Calculated properties

crystal	symmetry	theory	volume [Å³ per atom]
AgCu3PO2	P-1	r2SCAN+rVV10	12.7
RuZrP2	C2/m	r2SCAN+rVV10	15.7